When rhombohedral Y6RhO12 (R-3) is calculated with hybrid DFT (HSE06), the calculated smallest direct band-gap energy Eg,dir is 1.44 eV. When monoclinic YbFe(PO4)2 (C2/m) is calculated with hybrid DFT (HSE06), the calculated smallest direct band-gap energy Eg,dir is 3.77 eV. When orthorhombic Cs2GeTe4 (Pnma) is calculated with hybrid DFT (HSE06), the calculated smallest direct band-gap energy Eg,dir is 1.03 eV, the calculated Eg^SOC is 0.93 eV and the calculated direct band gap with SOC is 0.96 eV. We ran hybrid DFT (HSE06) on tetragonal TiNbO4 (I41md) and found that its calculated smallest direct band-gap energy Eg,dir is 1.51 eV. We ran hybrid DFT (HSE06) on trigonal Li2UI6 (P-31c) and found that its calculated smallest direct band-gap energy Eg,dir is 2.60 eV. When Ca3SbP (Pnma) is calculated with hybrid DFT (HSE06), the calculated smallest direct band-gap energy Eg,dir is 1.74 eV, the calculated Eg^SOC is 1.66 eV and the calculated direct band gap with SOC is 1.66 eV. We ran hybrid DFT (HSE06) on monoclinic NaCeNiSe3 (P21/m) and found that its calculated smallest direct band-gap energy Eg,dir is 0.56 eV. When monoclinic Ga2TiF6 (C2/m) is calculated with hybrid DFT (HSE06), the calculated smallest direct band-gap energy Eg,dir is 3.23 eV and the calculated Eg^SOC is 3.23 eV. We ran hybrid DFT (HSE06) on monoclinic AgPdCl3 (C2/m) and found that its calculated smallest direct band-gap energy Eg,dir is 2.01 eV and its calculated Eg^SOC is 1.98 eV. When triclinic C20H13ClO3 (P-1) is calculated with r²SCAN+rVV10, the calculated smallest direct band-gap energy Eg,dir is 3.21 eV. When rhombohedral TlTc(SO4)2 (R-3) is calculated with DFT (r2SCAN), the calculated smallest direct band-gap energy Eg,dir is 0.71 eV and the calculated Eg^SOC is 0.69 eV. We ran hybrid DFT (HSE06) on monoclinic C5H3AgO3 (P21/c) and found that its calculated smallest direct band-gap energy Eg,dir is 4.21 eV and its calculated Eg^SOC is 3.90 eV. We ran hybrid DFT (HSE06) on orthorhombic Ca2B5O9Br (Pnn2) and found that its calculated smallest direct band-gap energy Eg,dir is 7.08 eV and its calculated Eg^SOC is 6.98 eV. We ran hybrid DFT (HSE06) on CdSiN2 (I-42d) and found that its calculated smallest direct band-gap energy Eg,dir is 3.59 eV and its calculated Eg^SOC is 3.01 eV. When MgHgCd2S4 (I-42m) is calculated with GW (G0W0 from r²SCAN), the calculated smallest direct band-gap energy Eg,dir is 2.49 eV, the QP weight at the VBM is 0.77, the Z_CBM is 0.80, the calculated Eg^SOC is 2.48 eV and the calculated direct band gap with SOC is 2.48 eV. We ran GW (G0W0 from r²SCAN) on NiSO4 (Cmcm) and found that its calculated smallest direct band-gap energy Eg,dir is 6.01 eV, its calculated Eg^SOC is 5.97 eV, its QP weight at the VBM is 0.73 and its Z_CBM is 0.69. We ran hybrid DFT (HSE06) on monoclinic Rb2PaPu2S6 (C2/m) and found that its calculated smallest direct band-gap energy Eg,dir is 2.08 eV. When tetragonal Hf2TiNi4Sb4 (I-42m) is calculated with DFT (r2SCAN), the calculated smallest direct band-gap energy Eg,dir is 0.92 eV and the calculated Eg^SOC is 0.66 eV. When Eu6NpO12 (R-3) is calculated with hybrid DFT (HSE06), the calculated smallest direct band-gap energy Eg,dir is 3.27 eV. When hexagonal Zn2Sn3O8 (P63mc) is calculated with hybrid DFT (HSE06), the calculated smallest direct band-gap energy Eg,dir is 3.31 eV, the calculated Eg^SOC is 3.24 eV and the calculated direct band gap with SOC is 3.31 eV. We ran hybrid DFT (HSE06) on orthorhombic Ba2TiS4 (Pnma) and found that its calculated smallest direct band-gap energy Eg,dir is 2.95 eV and its calculated Eg^SOC is 2.95 eV. We ran hybrid DFT (HSE06) on monoclinic Na2PmPuTe4 (P2/m) (remark: 4f levels left out) and found that its calculated smallest direct band-gap energy Eg,dir is 1.74 eV. When tetragonal KMg4Bi3 (P4/mmm) is calculated with hybrid DFT (HSE06), the calculated smallest direct band-gap energy Eg,dir is 0.93 eV, the calculated Eg^SOC is 0.31 eV and the calculated direct band gap with SOC is 0.44 eV. When tetragonal RbK2CdBr5 (I4/mcm) is calculated with hybrid DFT (HSE06), the calculated smallest direct band-gap energy Eg,dir is 4.10 eV and the calculated Eg^SOC is 3.94 eV.